Calculated properties

r2SCAN+rVV10 with HSE06 band edges run on rhombohedral MnTiO₃(01-12)/hexagonal InGaO₃(0001) heterojunction finished: valence-band offset (MnTiO₃ minus InGaO₃) = 1.91 eV, conduction-band offset (MnTiO₃ minus InGaO₃) = 1.97 eV
r2SCAN+rVV10 with HSE06 band edges run on tetragonal SrO₂(001)/monoclinic Mg₃P₂O₈(011) heterojunction finished: valence-band offset (SrO₂ minus Mg₃P₂O₈) = 2.26 eV, conduction-band offset (SrO₂ minus Mg₃P₂O₈) = -0.275 eV
r2SCAN+rVV10 run on cubic Pt(100) on top of tetragonal Bi₂OS₂(001) (remark: this method failed a lab check: work of separation) finished: work of separation = 2.19 J/m^2
r2SCAN+rVV10 with HSE06 band edges run on cubic ZnSe(110) contacted by cubic V₃Ge(110) (remark: this method failed a lab check: a barrier's change between two metals on one substrate) finished: ΦBn = 0.277 eV, ΦBp = 2.06 eV
HSE06 with spin–orbit coupling run on GaAs/Al0.5Ga0.5As0.4375P0.5625 on GaAs(001) finished: conduction-band offset (Al₀.₅Ga₀.₅As₀.₄₃₇₅P₀.₅₆₂₅ minus GaAs) = 0.0869 eV, valence-band offset (GaAs minus Al₀.₅Ga₀.₅As₀.₄₃₇₅P₀.₅₆₂₅) = 0.458 eV, theoretical energy gap of GaAs = 1.30 eV, theoretical energy gap of Al₀.₅Ga₀.₅As₀.₄₃₇₅P₀.₅₆₂₅ = 1.85 eV
r2SCAN+rVV10 with HSE06 band edges run on Pnnm Zr2Se(110) on F-43m AlAs(110) (remark: this method failed a lab check: a barrier's change between two metals on one substrate) finished: ΦBn = 0.852 eV, ΦBp = 1.13 eV
r2SCAN+rVV10 with HSE06 band edges run on Mo₀.₇₅W₀.₂₅Te₂/GaS heterobilayer (remark: this method failed a lab check: barrier for holes) finished: valence-band offset (GaS minus Mo₀.₇₅W₀.₂₅Te₂) = -1.84 eV
r2SCAN+rVV10 with HSE06 band edges run on cubic Rb₂O(111)/orthorhombic Sb₂Se₃(100) heterojunction finished: valence-band offset (Rb₂O minus Sb₂Se₃) = 0.605 eV, conduction-band offset (Rb₂O minus Sb₂Se₃) = 2.01 eV
r2SCAN+rVV10 run on P212121 GeF2(101) on P63/mmc LiNbO2(0001) finished: work of separation = 1.09 J/m^2, smallest cross-interface atomic separation = 1.85 angstrom, interface dipole potential = 1.87 eV
r2SCAN+rVV10 run on cubic Cu₂O(111) on top of orthorhombic Zn₂SnO₄(101) [spinel (111)], fit 2 finished: work of separation = 1.56 J/m^2, smallest cross-interface atomic separation = 1.93 angstrom, interface dipole potential = 1.23 eV
an estimate of the branch point (r2SCAN) run on cubic Zn₈TeSe₇ (F-43m, cubic) finished: charge neutrality level above the VBM = 1.09 eV
HSE06 with spin–orbit coupling run on ZnMgSe (75% Zn)/GeSn (12.5% Sn) heterojunction on a (110) GaAs substrate finished: valence-band offset (Zn₀.₇₅Mg₀.₂₅Se minus Ge₀.₈₇₅Sn₀.₁₂₅) = -1.99 eV, theoretical energy gap of Zn₀.₇₅Mg₀.₂₅Se = 2.55 eV, theoretical energy gap of Ge₀.₈₇₅Sn₀.₁₂₅ = 0.254 eV